Simulation summary

## high-pressure clinoenstatite (MgSiO3) [C2/c], -2.25% biaxial strain in the (001) plane
AM05 results
theoretical smallest direct gap: 4.849 eV
lab value: unstrained MgSiO3 (enstatite, Pbca): band gap 8.8 eV (300 K, normal-incidence specular reflectance)

## PbLaZnNbO6 [R3]
PBEsol results
hole effective mass (harmonic mean over directions): 2.191 mₑ
shear modulus (VRH average): 46.77 GPa
Young's modulus (Voigt–Reuss–Hill average): 124.2 GPa
ν (Hill average): 0.328
aggregate compressional wave velocity V_P: 4.856 km/s

## rhombohedral V2O3
PBEsol+SOC results
total magnetic moment per atom: 0.48 Bohr magnetons per atom

## BaCo2Si2 [I4/mmm]
SevenNet-l3i5 (machine-learned potential) results
V/N: 18.9 Å3/atom

## Sc3Se [Cmcm]
PET-OMAD-S (machine-learned potential) results
formation energy per atom: -0.88 eV atom⁻¹

## Mg2GeO4 [Fddd]
sX-LDA results
theoretical bandgap: 4.68 eV
lab value: Mg2GeO4 (spinel, Fd-3m): optical gap 5.1 eV (film, spectroscopic ellipsometry)

## Cu2ZnSnS4 [Pmn21]
r2SCAN results
cell length a: 7.609 Å
lattice constant b: 6.614 Å
c lattice constant: 6.304 Å
D_calc: 4.600 g/cm³
average nearest-neighbor distance ⟨d_NN⟩: 2.316 Å
avg. distance from S to its 4 NNs: 2.346 Å
lab value: Cu2ZnSnS4 (kesterite, I-4): density 4.56 g/cm³

## NbMoSSe3 [P3m1]
rev-vdW-DF2 results
density of states within about 0.2 eV of the Fermi energy: 0.474 states/eV per atom

## Cu3AgCl4 [I-42m]
r2SCAN results
theoretical smallest direct gap: 0.762 eV

## NaNiTiS4 [Cm], at 2.5 GPa
r2SCAN-L results
theoretical bandgap: 0.00 eV

## FeWF6 [Fm-3m]
PBEsol results
ν (Hill average): 0.375
aggregate compressional wave velocity V_P: 5.125 km/s
transverse acoustic velocity v_T in polycrystalline form: 2.292 km/s
Debye characteristic temperature from elastic data: 307.2 K

## HfZr2Rh6Ga3 [Immm], at 5 GPa
SevenNet-0 (machine-learned potential) results
V/N: 15.5 Å3/atom